Simulation summary

At the optB88-vdW level, the (100) surface of NbRu3 (space group I4/mmm) (7.7 Å film) (remark: doubtful: it includes the strain energy of another functional's geometry) shows a surface formation energy of 2.85 J/m².
According to hybrid DFT (HSE06), the (001) facet of α-cristobalite GeO₂ (9.0 Å thin film) has a calculated lowest direct band-gap energy E_dir of 3.958 eV. In the lab, bulk GeO2 (rutile, P42/mnm) shows a band gap of 4.6 eV.
At the DFT-PBEsol level, the (11-20) facet of CsGeBiBr₆ (space group P312, #149) (7.3 Å thin film) shows an electron affinity (EA) of 3.78 eV.
According to optB88-vdW, zinc incorporated on the gallium sublattice in Hf₂GaC (space group P6₃/mmc, #194) (sublattice concentration 1/8) has a near-Fermi-level density of states (DOS, window half-width ≈ 0.4 eV) of 0.374 states/eV per atom.
According to r2SCAN+rVV10, Mn₂CoAl (space group F-43m, #216) (remark: doubtful: the run may have ended in a false, metastable or unconverged electronic or spin state) has a largest atomic spin magnetic moment of 3.656 μ_B.
At the GAM level, platinum incorporated on the niobium sublattice in ferroelectric LiNbO₃ (sublattice concentration 1/8) shows a net spin magnetization integrated over the cell of 1 μ_B and a largest atomic spin magnetic moment of 0.309 μ_B.
At the WC level, tin incorporated on the arsenic sublattice in CoAsO₄ (space group Imma, #74) (sublattice concentration 1/4) shows a net spin magnetization integrated over the cell of 1 μ_B and a largest atomic spin magnetic moment of 0.201 μ_B.
At the hybrid DFT (HSE06) level, the (100) facet of Cs₂MoOBr₅ (space group I4mm, #107) (3.7 Å thin film) shows an electron affinity (EA) of 3.90 eV.
According to HSE12s, Ra₂ScPtO₆ (space group Fm-3m, #225) (remark: doubtful: the cells may be in different spin or electronic states, so their differences needn't come from the stated change) has a near-Fermi-level density of states (DOS, window half-width ≈ 0.4 eV) of 0.545 states/eV per atom.
According to vdW-DF2, the (110) facet of TiTaFeCo (space group F-43m, #216) (4.2 Å thin film) (remark: doubtful: it includes the strain energy of another functional's geometry) has a surface formation energy of 1.91 J/m².
According to DFT-PBEsol, the (100) facet of Zr₄NbN₄ (space group I4/m, #87) (10.6 Å thin film) has a near-Fermi-level density of states (DOS, window half-width ≈ 0.2 eV) of 0.455 states/eV per atom.
According to HISS+SOC, the (11-20) facet of BaAgZn₂ (space group R-3m, #166) (9.0 Å thin film) has a near-Fermi-level density of states (DOS, window half-width ≈ 0.2 eV) of 0.511 states/eV per atom.